α-cristobalite SiO2(101) slab with single (Q3) silanols at a coverage of 4.9 nm⁻², surface O atom (bonded to H and Si, and to Ga of the adsorbate; donating an H bond to O; 0.1 Å below the adsorbate-free surface's top heavy atom) beside the adsorbed product of the step O-GaMe2* + NH3 → O-GaMe(NH2)* + CH4 (earlier: GaMe3 binds at O-H and loses Me as CH4), areal coverage of 0.61 per square nanometer
functional: r2SCAN+rVV10
remark: the product may have lower forms
bond length O-H: 0.98 Å
bond length O-Si: 1.67 Å
bond length O-Ga (to the adsorbate): 2.14 Å
hydrogen-bond length from H to its acceptor (donated to O): 2.10 Å

hydroxylated wurtzite ZnO(0001) (5.6 bridging OH/nm²), surface O atom (bonded to H and Zn, and to O of the adsorbate; donating an H bond to O; 0.5 Å above the adsorbate-free surface's top heavy atom) beside adsorbed atomic O, areal coverage of 0.92 per square nanometer
functional: r2SCAN+rVV10
remark: the slab has an unscreened polarization field; a bond of the surface opens
bond length O-H: 1.04 Å
bond length O-Zn: 2.06 Å
bond length O-O (to the adsorbate): 1.48 Å
hydrogen-bond length from H to its acceptor (donated to O): 1.50 Å